DD-RSH-CAM predicts that Pd on Ta's site in ferroelectric LiTaO3 (R3c) (remark: a further charge may be stable; the carriers may be the host's own; a charge may not be stable) has a highest stable charge of 3 e.